Calculated properties

Task: estimate the ωB97M-V/SMD//B3LYP-D4 result for the third transition state in the aqueous cleavage of the Si-Si bond of Si(OH)3-Si(SiH3)2GeH3 (a cluster model of SiGe) by OH⁻ (3 further explicit waters, etchant at 1 mol/L, associative path; at this point: H transfer).
Answer: IAO charge on the central Si atom 1.91 e and IAO charge on the leaving Si -0.30 e

Task: estimate the RPBE//r²SCAN+rVV10 result for the reaction Hf(en)* + 4 F* → Hf vacancy + HfF4(en)(g) (en = ethylenediamine) at a top Hf atom (originally bonded to 6 F) on HfF4 (100) surface (1.52 nm² surface cell) (remark: not checked against measurements).
Answer: ΔE_des of the etch product 0.86 eV

Q: What does RPBE//rev-vdW-DF2 give for the surface reaction AlH(CH3)2Cl(ads) + RuCl(CO)3(ads) → Al(CH3)2Cl(ads) + RuHCl(CO)3(ads) on Al/Ru-terminated RuAl(110) (remark: the path's real top is probably higher; only an estimate, as no saddle converged)?
A: The activation barrier from reactants adsorbed at infinite separation is 1.21 eV.

Q: What does LAK on r²SCAN geometries give for an O atom (bonded to 4 Zn at 1.95 to 1.97 Å) in amorphous Ga-Zn oxide (Ga:Zn = 1:5) (defect-free, quenched sample 7) (remark: such values missed their lab check; a learned potential made the glass)?
A: The C_Q(¹⁷O) is 1.16 MHz.